Calculated properties

We ran DFT-r2SCAN on CuNiTe2O6 in P21/c and found that its density is 6.62 g/cm³, its energy above competing phases is 56 meV/atom and its cohesive energy is 4.01 eV/atom.

When CuCoF6 in C2/m is calculated with r²SCAN+U, the density is 4.04 g/cm³ and the energy above competing phases is 12 meV/atom.

When KVMoCl6 in P1 is calculated with r²SCAN+U+rVV10, the density is 2.70 g/cm³.

We ran r²SCAN+rVV10 on Bi3CeO4Br4 in Pmm2 and found that its density is 7.59 g/cm³ and its cohesive energy is 4.21 eV/atom.

When CdAg6O8 in Fm-3m is calculated with DFT-r2SCAN, the density is 6.11 g/cm³, the cohesive energy is 3.02 eV/atom and the states at Fermi level is 0.461 per eV per atom.

When V2PdHgS4 in C2/m is calculated with DFT-r2SCAN, the density is 5.96 g/cm³, the energy above competing phases is 136 meV/atom, the cohesive energy is 3.98 eV/atom and the states at Fermi level is 0.32 per eV per atom.

When Li4BO2I3 in C2 is calculated with DFT-PBE, the density is 2.95 g/cm³, the energy above competing phases is 52 meV/atom and the cohesive energy is 3.93 eV/atom.

When ReCs2Cl4F2 in C2/m is calculated with r²SCAN+rVV10, the density is 4.49 g/cm³, the energy above competing phases is 42 meV/atom and the cohesive energy is 3.89 eV/atom.